Calculated properties

sulvanite-type Cu3S4Ta, (310)-oriented surface by r2SCAN meta-GGA (remark: may be polar) -> surface energy σ 0.69 J/m²
ordered W0.75Mo0.25Se2 in P-6m2, hexagonal, (0001)-oriented surface by r2SCAN+rVV10 -> electron affinity χ from a semilocal functional 4.05 eV, VBM depth below vacuum (semi-local functional) 5.07 eV
ThWSi2 in Pnma, (010) surface by DFT-LDA -> workfunction 3.89 eV
ordered Mg0.25Hg0.5Cd0.25Te in I-4, tetragonal by HSE06 hybrid DFT -> calculated min. direct gap 1.21 eV
monoclinic ErNbO4, (010)-oriented surface by r2SCAN meta-GGA (remark: 4f levels left out) -> ionisation energy 7.87 eV
BaGaGe in P-6m2, hexagonal by r2SCAN meta-GGA -> volume per atom 27.7 Å3/atom
ErSbTi in I4/mmm, tetragonal, (001)-oriented surface by r2SCAN meta-GGA -> surface energy σ 0.88 J/m²
monoclinic AgAsS2 by r2SCAN+rVV10 -> net spin moment 0.00 μ_B/atom
wurtzite-derived N3SbZn2 by HSE06+D3 -> net spin moment 0.00 μ_B/atom
Sc2InN in P63/mmc, interstitial Be by r2SCAN meta-GGA -> Be–host binding energy for a single guest atom -1.23 eV, lattice volume expansion due to a single beryllium interstitial 5.9 Å³, net spin moment change of the simulation cell after inserting one beryllium atom 0.00 Bohr magnetons
monoclinic BaMo2O9Te by r2SCAN+rVV10 -> net spin moment 0.00 μ_B/atom
B2Ni5Zr in Immm, orthorhombic by r2SCAN meta-GGA -> equilibrium crystal shape (ECS) elongation 1.01, degree of flatness of the equilibrium particle shape 1.05, proportion of the equilibrium particle surface occupied by the dominant facet type 35 %, weighted surface energy γ̄ (Wulff shape) 2.469 J/m², formation energy of a 5 nm nanoparticle -0.258 eV atom⁻¹, Wulff shape sphericity Ψ 0.95